C₁₆H₁₁OCl (space group P1, no. 1)
functional: r2SCAN+rVV10
C 2p electron count per atom (filled states): 2.8
band center ε_2p − E_VBM of occupied C states: -4.76 eV
H 1s electron count per atom (filled states): 0.7
band center ε_1s − E_VBM of occupied H states: -5.70 eV
O 2p electron count per atom (filled states): 4.6
band center ε_2p − E_VBM of occupied O states: -3.10 eV

Li₂EuGeO₂S₂ (space group C2, no. 5)
functional: r2SCAN meta-GGA
Eu 5d electron count per atom (filled states): 0.9
band center ε_5d − E_VBM of occupied Eu states: -5.15 eV
Eu 4f electron count per atom (filled states): 7.0
band center ε_4f − E_VBM of occupied Eu states: -0.08 eV
Ge 4s electron count per atom (filled states): 0.8
band center ε_4s − E_VBM of occupied Ge states: -10.74 eV

Ho₅Si₃B (space group P6₃/mcm, no. 193)
functional: r2SCAN meta-GGA
Ho 5d electron count per atom (filled states): 2.1
centroid of the occupied Ho 5d PDOS (E_F = 0): -2.18 eV
Si 3p electron count per atom (filled states): 3.1
centroid of the occupied Si 3p PDOS (E_F = 0): -1.94 eV
B 2p electron count per atom (filled states): 2.3
centroid of the occupied B 2p PDOS (E_F = 0): -1.34 eV

Cu₄MnS₄ (space group I-42m, no. 121)
functional: r2SCAN meta-GGA
Cu 3d electron count per atom (filled states): 9.6
centroid of the occupied Cu 3d PDOS (E_F = 0): -2.47 eV
Mn 3d electron count per atom (filled states): 5.5
centroid of the occupied Mn 3d PDOS (E_F = 0): -2.95 eV
S 3p electron count per atom (filled states): 4.9
centroid of the occupied S 3p PDOS (E_F = 0): -4.15 eV

AgBiMo₂O₈ (space group I-4m2, no. 119)
functional: r2SCAN meta-GGA
Ag 4d electron count per atom (filled states): 9.9
band center ε_4d − E_VBM of occupied Ag states: -1.02 eV
Bi 6s electron count per atom (filled states): 1.8
band center ε_6s − E_VBM of occupied Bi states: -8.91 eV
Bi 6p electron count per atom (filled states): 1.1
band center ε_6p − E_VBM of occupied Bi states: -5.34 eV

Au₄InGa₂ (space group R-3m, no. 166)
functional: r2SCAN meta-GGA
Ga 4s electron count per atom (filled states): 1.4
centroid of the occupied Ga 4s PDOS (E_F = 0): -6.20 eV
Ga 4p electron count per atom (filled states): 2.0
centroid of the occupied Ga 4p PDOS (E_F = 0): -3.94 eV

Ba4CaB3N6 (space group Im-3m)
functional: r2SCAN meta-GGA
Ba 5p electron count per atom (filled states): 5.7
centroid of the occupied Ba 5p PDOS (E_F = 0): -14.70 eV
B 2p electron count per atom (filled states): 1.5
centroid of the occupied B 2p PDOS (E_F = 0): -5.91 eV
N 2p electron count per atom (filled states): 4.4
centroid of the occupied N 2p PDOS (E_F = 0): -5.30 eV

RuCuAl (space group Cmmm, no. 65)
functional: r2SCAN meta-GGA
Ru 4d electron count per atom (filled states): 7.7
centroid of the occupied Ru 4d PDOS (E_F = 0): -2.38 eV
Cu 3d electron count per atom (filled states): 9.7
centroid of the occupied Cu 3d PDOS (E_F = 0): -3.01 eV
Al 3p electron count per atom (filled states): 2.1
centroid of the occupied Al 3p PDOS (E_F = 0): -3.97 eV

NaBaPdF₆ (space group C2, no. 5)
functional: r2SCAN meta-GGA
Ba 5p electron count per atom (filled states): 5.9
band center ε_5p − E_VBM of occupied Ba states: -10.78 eV
Pd 4d electron count per atom (filled states): 7.9
band center ε_4d − E_VBM of occupied Pd states: -3.08 eV
F 2p electron count per atom (filled states): 5.7
band center ε_2p − E_VBM of occupied F states: -3.66 eV

Sc4Ti2Si3N3 (space group C2/c)
functional: r2SCAN meta-GGA
Sc 3d electron count per atom (filled states): 1.8
centroid of the occupied Sc 3d PDOS (E_F = 0): -2.85 eV
Ti 3d electron count per atom (filled states): 2.7
centroid of the occupied Ti 3d PDOS (E_F = 0): -2.76 eV
Si 3p electron count per atom (filled states): 3.0
centroid of the occupied Si 3p PDOS (E_F = 0): -3.28 eV

K₂TcN₃ (space group Cmcm, no. 63)
functional: r2SCAN meta-GGA
K 3p electron count per atom (filled states): 6.0
band center ε_3p − E_VBM of occupied K states: -13.23 eV
Tc 4d electron count per atom (filled states): 4.6
band center ε_4d − E_VBM of occupied Tc states: -4.22 eV
N 2p electron count per atom (filled states): 4.1
band center ε_2p − E_VBM of occupied N states: -2.16 eV

Sc₄Te₅Se (space group C2/m, no. 12)
functional: r2SCAN+rVV10
Se 4p electron count per atom (filled states): 4.8
centroid of the occupied Se 4p PDOS (E_F = 0): -4.23 eV

Ba₃Ga₂Sn₇ (space group P2/m, no. 10)
functional: r2SCAN meta-GGA
Sn 5s electron count per atom (filled states): 1.6
centroid of the occupied Sn 5s PDOS (E_F = 0): -7.07 eV
Sn 5p electron count per atom (filled states): 2.8
centroid of the occupied Sn 5p PDOS (E_F = 0): -2.56 eV

HfCuAg (space group P4/nmm, no. 129)
functional: r2SCAN meta-GGA
Hf 5d electron count per atom (filled states): 3.3
centroid of the occupied Hf 5d PDOS (E_F = 0): -2.72 eV
Cu 3d electron count per atom (filled states): 9.6
centroid of the occupied Cu 3d PDOS (E_F = 0): -3.93 eV
Ag 4d electron count per atom (filled states): 9.7
centroid of the occupied Ag 4d PDOS (E_F = 0): -5.84 eV

Zr2Rh3Si4 (space group Cmce)
functional: r2SCAN meta-GGA
Zr 4d electron count per atom (filled states): 3.2
centroid of the occupied Zr 4d PDOS (E_F = 0): -2.57 eV
Rh 4d electron count per atom (filled states): 8.4
centroid of the occupied Rh 4d PDOS (E_F = 0): -3.53 eV
Si 3p electron count per atom (filled states): 2.8
centroid of the occupied Si 3p PDOS (E_F = 0): -4.11 eV

RbH3P2O6 (space group P-1)
functional: r2SCAN meta-GGA
O 2p electron count per atom (filled states): 5.0
band center ε_2p − E_VBM of occupied O states: -3.10 eV

Mg₁₄GaBi (space group P-6m2, no. 187)
functional: r2SCAN meta-GGA
Bi 6p electron count per atom (filled states): 4.6
centroid of the occupied Bi 6p PDOS (E_F = 0): -3.43 eV

ScNiIn₂ (space group Cmcm, no. 63)
functional: r2SCAN meta-GGA
In 5p electron count per atom (filled states): 2.4
centroid of the occupied In 5p PDOS (E_F = 0): -3.11 eV

TaFeRuGa (space group F-43m, no. 216)
functional: r2SCAN meta-GGA
Ta 5d electron count per atom (filled states): 3.8
band center ε_5d − E_VBM of occupied Ta states: -3.53 eV
Fe 3d electron count per atom (filled states): 7.0
band center ε_3d − E_VBM of occupied Fe states: -1.93 eV
Ru 4d electron count per atom (filled states): 7.4
band center ε_4d − E_VBM of occupied Ru states: -3.31 eV

BaSc₃(BO₃)₄ (space group R32, no. 155)
functional: r2SCAN meta-GGA
Ba 5p electron count per atom (filled states): 5.9
centroid of the occupied Ba 5p PDOS (E_F = 0): -9.94 eV
Sc 3d electron count per atom (filled states): 1.1
centroid of the occupied Sc 3d PDOS (E_F = 0): -3.11 eV
B 2p electron count per atom (filled states): 1.0
centroid of the occupied B 2p PDOS (E_F = 0): -4.26 eV

Ba₂AgPuO₆ (space group C2/m, no. 12)
functional: r2SCAN+U
Pu 5f electron count per atom (filled states): 4.8
band center ε_5f − E_VBM of occupied Pu states: -2.54 eV
O 2p electron count per atom (filled states): 4.8
band center ε_2p − E_VBM of occupied O states: -2.84 eV

Rb₃CmF₈ (space group I4/mmm, no. 139)
functional: r2SCAN meta-GGA
F 2p electron count per atom (filled states): 5.5
band center ε_2p − E_VBM of occupied F states: -1.58 eV

CePa2O7 (space group R-3m)
functional: r2SCAN meta-GGA
Pa 5f electron count per atom (filled states): 1.4
band center ε_5f − E_VBM of occupied Pa states: -1.65 eV
O 2p electron count per atom (filled states): 4.6
band center ε_2p − E_VBM of occupied O states: -2.07 eV

Cs₂CdCrCl₆ (space group I4/mmm, no. 139)
functional: r2SCAN+U+rVV10
Cl 3p electron count per atom (filled states): 5.7
band center ε_3p − E_VBM of occupied Cl states: -3.48 eV

GdAgSi (space group P-62m, no. 189)
functional: r2SCAN meta-GGA
Si 3p electron count per atom (filled states): 3.2
centroid of the occupied Si 3p PDOS (E_F = 0): -2.33 eV

Li6FeBr8 (space group I4/mmm)
functional: r2SCAN+U
Fe 3d electron count per atom (filled states): 6.2
band center ε_3d − E_VBM of occupied Fe states: -3.40 eV
Br 4p electron count per atom (filled states): 5.7
band center ε_4p − E_VBM of occupied Br states: -1.88 eV

KCaPSe₄ (space group P2₁/m, no. 11)
functional: r2SCAN+rVV10
K 3p electron count per atom (filled states): 6.0
band center ε_3p − E_VBM of occupied K states: -13.45 eV
P 3p electron count per atom (filled states): 3.0
Se 4p electron count per atom (filled states): 4.8
band center ε_4p − E_VBM of occupied Se states: -1.93 eV

Ta6IrSb (space group Pm-3)
functional: r2SCAN meta-GGA
Sb 5p electron count per atom (filled states): 3.4
centroid of the occupied Sb 5p PDOS (E_F = 0): -5.10 eV

SrInBi (space group P3m1, no. 156)
functional: r2SCAN+rVV10
Bi 6p electron count per atom (filled states): 3.9
band center ε_6p − E_VBM of occupied Bi states: -2.70 eV

Ca₂AuSn (space group Fm-3m, no. 225)
functional: r2SCAN meta-GGA
Au 5d electron count per atom (filled states): 9.8
centroid of the occupied Au 5d PDOS (E_F = 0): -4.13 eV
Sn 5s electron count per atom (filled states): 1.7
centroid of the occupied Sn 5s PDOS (E_F = 0): -7.00 eV
Sn 5p electron count per atom (filled states): 4.0
centroid of the occupied Sn 5p PDOS (E_F = 0): -1.46 eV

La₅Bi₄Te (space group Immm, no. 71)
functional: r2SCAN+rVV10
La 5d electron count per atom (filled states): 2.0
La 4f electron count per atom (filled states): 0.2
centroid of the occupied La 4f PDOS (E_F = 0): -1.77 eV
Bi 6s electron count per atom (filled states): 1.6
centroid of the occupied Bi 6s PDOS (E_F = 0): -10.70 eV
Bi 6p electron count per atom (filled states): 3.7

Ni₁₂Pt₂Ge₇ (space group P-6, no. 174)
functional: r2SCAN meta-GGA
Ge 4p electron count per atom (filled states): 3.0
centroid of the occupied Ge 4p PDOS (E_F = 0): -4.69 eV